Calculated properties

## wurtzite GaN, pair made of substitutional indium on the gallium site and substitutional germanium on the gallium site
r²SCAN results
lowest total energy found for defects 4.5 Å apart minus that of the nearest pair in the +1 charge state: 0.04 eV

## Zn3SeS2 (space group Cc), substitutional nitrogen on the selenium site
r²SCAN with HSE06 band edges results
(0/−) CTL above the VBM: 0.10 eV
(0/−) CTL below the CBM: 2.89 eV

## Cu2GaAlSe4 (space group I-4), (101) surface, ending in Cu over Se, Cu, Se and Ga, from the bulk band edges
r²SCAN results
ionization potential: 5.06 eV

## Ba2CaO2F2 (space group I4/mmm), (0 0 1) facet, top layer F, then Ba, from the bulk band edges
HSE results
EA: 0.23 eV

## β-Ca3N2, vacant nitrogen site
HSE results
remark: further charges may be stable
(2+/+) CTL above the VBM: 0.79 eV
(2+/+) CTL below the CBM: 0.92 eV
(+/0) CTL above the VBM: 1.70 eV
(+/0) CTL below the CBM: 0.02 eV

## LaScSb (space group I4/mmm), (101) surface, ending in half a plane of Sc over La
r²SCAN+rVV10 results
work function: 2.91 eV

## wurtzite AlN (space group P6_3mc), pair made of substitutional sulfur on the nitrogen site and substitutional germanium on the aluminum site
r²SCAN results
lowest total energy found for defects 3.08 Å apart minus that of the nearest pair in the +2 charge state: -0.06 eV
lowest total energy found for defects 3.64 Å apart minus that of the nearest pair in the +2 charge state: -0.19 eV
lowest total energy found for defects 4.37 Å apart minus that of the nearest pair in the +2 charge state: -0.25 eV

## Ti3AlC4 (space group Pm-3m), neutral vacant carbon site, 3d position, fractional coordinates 0.5, 0, 0, C-rich chemical potential
r²SCAN results
energy of formation: -1.74 eV

## TiO2 (space group P42/mnm), B migration by the interstitial mechanism, rutile, charge +3
HSE results
migration barrier along [0 0 1]: 0.72 eV

## Ge3Si (space group P-4m2), (1 0 1) facet, top layer a half-occupied layer of Ge, then GeSi
r²SCAN results
work function: 4.83 eV

## Cu2FeSnS4 (space group P-42m)
r²SCAN results
total magnetic moment per atom: 0.00 Bohr magnetons per atom

## NaPO3NH3 (space group P63), H vacancy
r²SCAN with HSE06 band edges results
zero-phonon transition energy for electron capture by the q = 0 defect: 4.75 eV
reorganization energy for electron capture by the q = 0 defect: 1.45 eV
mean phonon energy of the q → q − 1 electron-capture transition with q = 0: 134 meV
classical NMP barrier (e⁻ capture, initial charge state 0): 1.87 eV
luminescence peak if a centre of charge 0 captures an electron radiatively: 3.30 eV
FWHM at 300 K of the luminescence from electron capture by a centre of charge 0: 1.04 eV